Calculated properties

crystal, symmetry, system, expt., method, remark, result
K2La2Si3CO12, Pm, -, -, DFT (PBEsol), -, ρ_calc 3.502 g/cc; mean distance to the closest neighbouring atom 1.711 Å; a-axis length 7.014 Å; cell length b 6.199 Å; lattice parameter c 7.030 Å; angle between the a and c axes of the conventional cell 91.50 deg
MnNiTi2O6, R3, -, -, HSE06 hybrid DFT, not the ground state, theoretical band-gap energy 2.77 eV
(001) CaC2-type BaO2 surface, -, 6.9 Å film, -, DFT (PBEsol), -, ionization potential 4.38 eV
Sc4Ir7Si6, #229, "substitutional Hf on the Sc site, 1 in 8", -, AM05, doubtful: it includes the strain energy of another functional's geometry, ΔE_sub -0.05 eV
CsPbCl2F, #65, -, -, DFT (PBE), -, average distance d_avg from Cl to the 2 nearest atoms 2.917 Å
(0001) hcp Lu surface, -, 8.2 Å film, -, DFT (PBE), -, surface formation energy 1.13 J/m2
RuNi, R-3m, "(10-10) surface, 4.5 Å film", -, PW91, -, work function 4.56 eV
InGaPAs, Cm, "(010) surface, 6.2 Å film", -, DFT (PBE), -, ionization potential 5.34 eV
SnGeO4, #65, -, -, DFT (PBEsol), -, Hill shear modulus 107.0 GPa; VRH Young's modulus 275.7 GPa
(110) MgO surface, #225, 6.0 Å film, "MgO (Fm-3m): mean surface energy = 1 J/m² (298 K, in vacuum)", PBE+D3, doubtful: it includes the strain energy of another functional's geometry, surface formation energy 2.50 J/m2
(11-20) wurtzite HgSe surface, -, 8.7 Å film, -, DFT (PBEsol), -, mean distance to the closest neighbouring atom 2.591 Å; separation of the film's two opposite outermost atomic planes 6.918 Å; shortest interatomic distance d_min 2.591 Å
antifluorite K2O, Fm-3m, "(110) surface, 11.2 Å film", -, DFT (PBEsol), -, theoretical minimum direct energy gap 1.256 eV
KBi2, #141, -, -, r2SCAN+D3(BJ), doubtful, N(E) within ~0.4 eV of EF 0.426 states/eV per atom
ZrRuN2, #166, -, -, PET-OMat-S+D3(BJ) (machine-learned potential), -, heat of formation -0.90 eV/atom
MoReS4, #8, "isolated sheet, 1 layer", -, SevenNet-0 (machine-learned potential), doubtful: it includes the strain energy of another functional's geometry, heat of formation -0.65 eV/atom
(110) beta-GaAlO3 surface, -, 5.8 Å film, -, DFT (PBE), doubtful: it includes the strain energy of another functional's geometry, surface formation energy 1.21 J/m2
Cs2PbSnBr5Cl, #38, -, -, DFT (PBE), -, mean atomic volume 41.8 A^3/atom
Cd6SeS5, #157, -, -, PBEsol+D3, -, mean atomic volume 24.7 A^3/atom
AlBN2, P3m1, "neutral B-on-Al antisite (site 2 of 2), under -2% of biaxial strain in the (0001) plane (on the ordered crystal's own axes), 32-atom cell, from the pure elements", -, PBEsol+D3(BJ), -, formation energy E_f -0.45 eV
LaAlFe2O6, #155, -, -, WC, -, total magnetic moment per atom 0.60 μB/atom
TaW, -, "(100) film, about 10 Å thick", -, DFT-LDA, -, N(E) within ~0.2 eV of EF 1.237 states/eV per atom
HfNbO4, Pmmn, -, -, MACE-MPA-0 (machine-learned potential), -, heat of formation -3.08 eV/atom
PdNi3, -, "thin film exposing the (110) face, about 8 Å thick ({111} on the underlying cubic axes), with Au for the outermost Pd", -, DFT (PBEsol), -, N(E) within ~0.2 eV of EF 1.641 states/eV per atom; spin polarization around the Fermi energy -77.81 %; largest on-site spin moment 0.774 μB
GeSiO4, #4, -, -, SevenNet-l3i5 (machine-learned potential), -, heat of formation -2.20 eV/atom
TiSTe, #156, -, -, DFT (PBEsol), -, average electron speed at the Fermi level 2.614 10⁵ m/s
face-centered cubic Pt, -, "neutral interstitial H atom, 27-atom cell", -, DFT (PBEsol), -, N(E) within ~0.4 eV of EF 1.358 states/eV per atom
(11-20) HfNbCN surface, #160, 4.8 Å film, -, DFT (PBE), -, work function 3.71 eV
LiGaS2, -, "thin film exposing the (11-20) face, about 8 Å thick (on the ordered crystal's own axes), with O for the outermost S", -, PBE0@PBE, -, electron affinity (EA) 2.79 eV
WMoSe4, #164, -, -, r2SCAN+D3(BJ), -, a-axis length 3.301 Å; lattice parameter c 26.10 Å
bcc In, -, -, -, PET-OMat-S (machine-learned potential), -, second-order elastic constant C11 43.30 GPa; second-order elastic constant C12 35.21 GPa; second-order elastic constant C44 -0.10 GPa
Al3GaTe2SeS, -, isolated sheet, -, DFT-LDA, doubtful, electron affinity (EA) 3.99 eV
(111) bcc Fe surface, -, 4.0 Å film, -, optB88-vdW, -, total magnetic moment per atom 2.57 μB/atom